Calculated properties

With r2SCAN+rVV10, we obtain for the etch step (*N)2SiF2 + MeOH(g) → (*N)SiF2(OCH3) + *NH (MeOH breaking the Si-N back bond; once the site has reacted with 1 HF; the site also has a dative bond to *NH2) on β-Si3N4(0001) (NH2: 6.0 nm⁻², NH: 6.0 nm⁻²) (1.50 nm² supercell) (remark: charges from the smooth valence density) a total Bader charge of the atoms that came from the gas (at the transition state) of -0.09 e.

Calculations on the etch step (*O)2SiF2 + FNO(g) → (*O)SiF3 + *ONO (FNO breaking the Si-O back bond) on (0001) face of alpha-quartz SiO2 bearing 9.7 fluorine atoms per square nanometer (1.44 nm² supercell) with r2SCAN+rVV10 (remark: charges from the smooth valence density) yield a total Bader charge of the atoms that came from the gas (with the products adsorbed) of -0.50 e.

With r2SCAN+rVV10, we obtain for the etch step CH2F2(g) → CH2 (on 1 N) + 2 F (each on 1 Al) (CH2F2 breaking its C-F bond) on unpassivated AlN(10-10) surface (0.93 nm² supercell) (remark: charges from the smooth valence density) a total Bader charge of the atoms that came from the gas (at the transition state) of -0.23 e and a total Bader charge of the atoms that came from the gas (with the products adsorbed) of -0.73 e.

With r2SCAN+rVV10, we obtain for the reaction AsH2C(CH3)3(g) → AsHC(CH3)3* + H* (dissociative adsorption; AsHC(CH3)3 goes to the In atom and H to the P atom) at two top atoms that surface each other across a trough (bare In and bare P) on clean (110) surface of InP (1.47 nm² surface cell) (remark: charges from the smooth valence density) a total Bader charge of the atoms that came from the gas (at the transition state) of -0.09 e and a total Bader charge of the atoms that came from the gas (with the products adsorbed) of -0.65 e.

With r2SCAN+rVV10, we obtain for the etch step HF(g) → F (on 1 Al) + H (on 1 O) (HF splitting its H-F bond, starting over Al and O) on a-Al2O3 with 7.2 F atoms/nm² (1.11 nm² supercell) (remark: one patch of a glass that a learned potential made; the product has a lower form; the surface is metastable, as it has a lower form; charges from the smooth valence density) a total Bader charge of the atoms that came from the gas (with the products adsorbed) of -0.14 e.

With r2SCAN+rVV10, we obtain for the reaction GeH4(g) → GeH3* + H* (dissociative adsorption; GeH3 goes to the Ga atom and H to the N atom) at two bonded surface atoms (bare Ga and bare N) on clean (11-20) surface of GaN (1.14 nm² surface cell) (remark: charges from the smooth valence density) a total Bader charge of the atoms that came from the gas (with the products adsorbed) of 0.24 e.

Calculations on the etch step *GaF2 + HF(g) → *GaF2-F + H (on 1 F) (HF splitting its H-F bond) on fluorinated β-Ga2O3(010), with 2.9 terminal F and 8.7 bridging F per nm² (at a site with one Ga that starts bonded to F at 1.75, F at 1.99, O at 1.87, O at 1.87 and O at 2.05 Å, 1.37 nm² cell) with r2SCAN+rVV10 (remark: the path only exchanges a proton, and ends with the molecule whole; the surface is metastable, as it has a lower form; charges from the smooth valence density) yield a total Bader charge of the atoms that came from the gas (with the products adsorbed) of 0.07 e.

Calculations on the etch step CF3I(g) → CF3 (on 1 O and 1 Zr) + I (on 2 Zr) (CF3I breaking its C-I bond) on clean m-ZrO2 (-111) surface (1.33 nm² supercell) with r2SCAN+rVV10 (remark: charges from the smooth valence density) yield a total Bader charge of the atoms that came from the gas (at the transition state) of -0.23 e and a total Bader charge of the atoms that came from the gas (with the products adsorbed) of -0.08 e.